Calculated properties

When monoclinic V3NbO10 in Pm, no. 6 is calculated with rVV10, the transverse speed of sound in a polycrystal is 3.320 km/s and the elastic Debye temperature is 470.0 K. We ran r2SCAN on In2TeS4 in I4/m and found that its computed band gap is 1.87 eV. We ran r2SCAN on a neutral vacancy on the gold sublattice (V(Au)) (4-fold site) in tetragonal Zn4Au3RhLa2 in P-4m2, no. 115 (30-atom cell) and found that its mean outward shift of the defect site's first shell of neighbours is -0.364 Å and its largest shift of a host atom is 0.399 Å. We ran HSE06 on a cadmium-on-gold substitution (Cd(Au)) in trigonal In3Au3Pd2 in P31m, no. 157 (1 in 9) (remark: doubtful) and found that its density of states within about 0.4 eV of the Fermi level is 0.211 states/eV per atom. When neutral antisite copper on the indium sublattice (Cu(In)) in rhombohedral InCu2ScO4 in R-3m, no. 166 (32-atom cell) is calculated with PBEsol, the mean outward shift of the defect site's first shell of neighbours is -0.083 Å and the largest shift of a host atom is 0.133 Å. When a platinum-on-ruthenium substitution (Pt(Ru)) (7-fold site) in trigonal Co4Ru3Ge2Si2 in P3m1, no. 156 (1 in 9) is calculated with PET-OMat-S (machine-learned potential), the substitution energy is -0.47 eV. We ran rev-vdW-DF2 on Ti5Pd in P2/m and found that its density of states within about 0.4 eV of the Fermi level is 1.437 states/eV per atom. When the (010) surface of YbPd2Si in Pnma (3.4 Å film) is calculated with PBEsol, the computed band gap is 0.00 eV. We ran r2SCAN on the (110) surface plane of tetragonal AlAuTa2 in P4mm, no. 99 (10.1 Å film) and found that its surface energy is 2.01 J/m2. When monoclinic Sb2Si2O7 in C2/m, no. 12 is calculated with HSE06, the computed band gap is 3.30 eV. We ran HSE06 on a film with its surfaces parallel to the (100) planes of MnBaN3 (about 8 Å thick (on the ordered crystal's own axes), with Re for the outermost Mn) and found that its density of states within about 0.2 eV of the Fermi level is 0.354 states/eV per atom. When the (001) surface plane of orthorhombic Fe2GeO5 in Cmcm, no. 63 (4.7 Å film) is calculated with HSE06 (remark: doubtful: this k-mesh is coarse for a metal), the work function is 6.47 eV. We ran HSE06 on a silver-on-rhodium substitution (Ag(Rh)) (site 4 of 5) in trigonal Co7Rh5 in P3m1, no. 156 (20% Ag) (remark: doubtful: the run may have ended in a false, metastable or unconverged electronic or spin state) and found that its density of states within about 0.4 eV of the Fermi level is 0.456 states/eV per atom, its spin polarisation near the Fermi level is -24.01 % and its net spin moment of the cell is 17.25 μB. When the (11-20) surface plane of rhombohedral Mo4C3 in R3m, no. 160 (7.5 Å film) is calculated with r2SCAN, the surface energy is 2.70 J/m2. We ran HSE06 on the (110) surface of CoAg3Zn4 in P4/mmm (6.0 Å film) and found that its net magnetic moment is 0.20 μB/atom. When a ruthenium-on-cadmium substitution (Ru(Cd)) in chalcopyrite CdSiAs2 (1 in 10) is calculated with HSE06, the lattice constant a is 5.897 Å, the lattice constant c is 10.89 Å, the mean distance from the doped site to its 4 nearest neighbours is 2.455 Å and the change in volume per atom is -1.293 %.